First-principles data

1. phenakite (beryllium silicate), element: Si, hole: whole: r2SCAN, with a whole hole Si K-edge E_0 (first inflection, FCH) 1846.9 eV, Si K-edge first-peak energy with a full core hole 1847.5 eV, absorption cross-section at the first Si K-edge peak with a full core hole 0.755 Mb, position of the silicon K-edge absorption maximum in the full core-hole (FCH) approximation 1847.5 eV